Calculated properties

bare GaAs(110), N atom (bonded to 2 C, and to Ga of the surface) of intact adsorbed pyridine, coverage 0.74 per nm² by r²SCAN on r²SCAN+rVV10 geometries (remark: less sure, as electrons probably drifted into a level that the hole pulls down) => atoms-in-molecules (AIM) charge on N with the core vacancy present and its charge counted -1.25 e, gain in QTAIM electron population of the adsorbate due to the core hole (exaggerates the charge transfer) 0.46
clean NiAl(110), C atom (bonded to N and 2 C; 3.8 Å above the adsorbate-free surface's top heavy atom) of intact adsorbed benzotriazole, at a coverage of 1.08/nm² by PBEsol ΔSCF on r²SCAN+rVV10 geometries (remark: its lab check passed, but had no case like this) => C 1s BE (vs. EF, one-point calibration to experiment) 286.41 eV
added Ba atom in organosilicate glass (SiCOH), methyl-to-silicon ratio 2:3, EF at midgap by r²SCAN (remark: not checked against measurements; the glass is a bond-switching model) => ground-state charge state 2 e
hydroxylated (-111) surface of monoclinic ZrO2, with 4.5 bridging OH groups per nm², reaction O-H* + SiMe2(NMe2)2 → O-SiMe2(NMe2)* + HNMe2 (SiMe2(NMe2)2 = bis(dimethylamino)dimethylsilane), cell footprint 1.33 nm² by optB88-vdW//r²SCAN+rVV10 (remark: r2SCAN+rVV10 missed its lab check on barriers) => ΔE‡ relative to the separated reactants -0.70 eV